compound & case & functional & remark & result \\
\hline
Se-site H in free-standing 1T-ZrSe2 single layer & - & HSE & a carrier spreads over the cell; such sites, shapes and spins missed their lab check & net spin polarization N_↑ − N_↓ in the 0 charge state 1 μ_B; d_min(H–Zr) in charge state 0 2.31 angstrom; Bader charge of H for the defect in charge state 0 -0.66 e \\
hexagonal Laves phase LaOs2 & r2SCAN-optimized geometry & r2SCAN + SOC + Boltzmann transport with a constant mean free path & the same calculation in r2SCAN missed its lab check; a component's sign depends on the scattering that is assumed & ordinary RH (B ∥ a, B → 0, 295 K) -1.83 ×10⁻¹⁰ m³/C; 295 K low-field ordinary Hall coefficient (B along c, electrons negative, holes positive) -3.85 ×10⁻¹⁰ m³/C; directionally averaged low-field Hall coefficient R0 at T = 295 K -2.51 ×10⁻¹⁰ m³/C \\
amorphous Si30B8O72 (borosilicate glass, 4 B : 15 Si) & reaction Si-O + HF → Si-F + H-O of one molecule with one Si-O bond, a single typical 1.63 Å bond between the attacked Si (bound to 4 O) and the leaving O (bound to 2 Si, bond angle 124°) & rev-vdW-DF2 on r2SCAN+rVV10 geometries & not checked against measurements; the glass is a bond-switching model & energy of the pre-reaction complex relative to the gas-phase molecule and the bare glass -0.38 eV \\
the reaction Ru(MeCp)2(g) + 32/3 H2(g) → Ru(s) + 19/6 C2H4(g) + 17/3 CH4(g) & - & CCSD(T) with measured sublimation enthalpies & - & ΔH_298K for the reaction -4.32 eV \\
amorphous In-Ga-Zn-O (In:Ga:Zn = 2:1:3) & O atom (bonded to 1 In and 2 Zn; 2.77 Å from the defect) at interstitial H (charge -1; as H on metal; nearest metals Zn at 1.7 Å, In at 2.0 Å, Zn at 3.0 Å, In at 3.0 Å and Zn at 3.5 Å) & LAK on r2SCAN geometries & such values missed their lab check; a learned potential made the glass; usually not the lowest form at this charge & ¹⁷O quadrupolar coupling constant C_Q 5.04 MHz \\
the reaction BH3* + Cl* → BH2* + HCl* on Mo(110) precovered with 5.3 Cl per nm² & 1.12 nm² cell & optB88-vdW//rev-vdW-DF2 & the same calculation in rev-vdW-DF2 missed its lab check on clean surfaces' barriers; the layer rearranges into a higher form than its reference, and a lower one may exist; an adsorbed state may be short-lived & Ea,rev (from separately adsorbed products) 0.52 eV \\
SiH4 adsorbate on NbSi2(10-12), Si-terminated & - & optB88-vdW//rev-vdW-DF2 & the same calculation in rev-vdW-DF2 missed its lab check on binding energies; some starts fell apart, so it may be short-lived & G_ads (harmonic), 10 Pa, 200 °C 0.46 eV; G_ads (harmonic), 10 Pa, 300 °C 0.70 eV; G_ads (harmonic), 10 Pa, 400 °C 0.94 eV \\
F/Ge(100), coverage 1.6 F nm⁻², adsorbed on the clean p(2×2) buckled-dimer reconstruction & reaction 1/2 F2(g) → F(surface), 1.28 nm² surface cell & r2SCAN+rVV10 & this method missed its lab check on metals & average reaction energy from zero to this coverage -3.81 eV \\